Within r2SCAN molecular dynamics, the recoil ejection of AlCl from the surface of clean Al(111) surface after addition of 1.2 Cl/nm² (kick along the outward normal to the group fragment of 1 Al and 1 Cl as a whole, which has 6 Al-Al bonds to the surface and whose Al lies 2.18 Å below the highest atom, 0.83 nm² cell at 0 K, one trajectory after a recoil of 2.819 eV) is found to have a magnetic moment within the fragment of 1 Al and 1 Cl's atomic spheres (at 17.19 fs) of 0.00 μB, a magnetic moment within the fragment of 1 Al and 1 Cl's atomic spheres (at 35.85 fs) of 0.00 μB, a magnetic moment within the fragment of 1 Al and 1 Cl's atomic spheres (at 57.03 fs) of 0.00 μB, a magnetic moment within the fragment of 1 Al and 1 Cl's atomic spheres (at 80.34 fs) of 0.00 μB, a magnetic moment within the fragment of 1 Al and 1 Cl's atomic spheres (at 115.4 fs) of 0.00 μB and a magnetic moment within the fragment of 1 Al and 1 Cl's atomic spheres (at 162.15 fs) of 0.00 μB.